{"compound": "amorphous InGaZnO4 (cooled at 270 K/ps)", "system": "O atom (neighbours Zn at 1.99 Å (which has 5 O), In at 2.15 Å (6 O), In at 2.18 Å (5 O), Zn at 2.50 Å (5 O)), defect-free, quenched sample 2, 1 eV broadening, energy scale calibrated to ZnO's measured peak", "method": "LAK with a full core hole on r²SCAN geometries", "remark": "such values missed their lab check; a learned potential made the glass", "onset of the O K-edge absorption (where the cross-section reaches 0.25 Mb) [eV]": 531.20, "centroid of the O K-edge absorption (over 528 to 548 eV) [eV]": 538.03, "peak energy of the O K-edge absorption (1st of 4 peaks) [eV]": 532.8, "peak energy of the O K-edge absorption (2nd of 4 peaks) [eV]": 537.4, "peak energy of the O K-edge absorption (3rd of 4 peaks) [eV]": 541.7, "peak energy of the O K-edge absorption (4th of 4 peaks) [eV]": 544.6}